DFT results

Compound & Symmetry & Case & Functional & Result \\
\hline
hexagonal Ta2SiC & P63/mmc & (10-12)-oriented surface & r²SCAN & work function Φ 4.03 eV \\
1T-CrSe2 & - & - & r2SCAN+U+rVV10 & total magnetic moment per atom 0.80 Bohr magnetons per atom \\
orthorhombic Mg2HgTe3 & Cmc21 & - & HSE & calculated smallest direct band-gap energy E_g,dir 2.13 eV \\
monoclinic La2HgO4 & C2/m & ion: Cu, by: interstitial, directions: 1 & a learned potential (on structures that it relaxed and DFT didn't) & ML-potential diffusion barrier for interstitial copper along the most favourable path 0.45 eV \\